PBEsol on r²SCAN geometries run on CuAl2 (I4/mcm), Pd migration by the vacancy mechanism, on Al's site, paired with a vacancy of Al (remark: the same calculation in r2SCAN missed its lab check) finished: extrinsic diffusion activation energy (fixed vacancy concentration) = 0.72 eV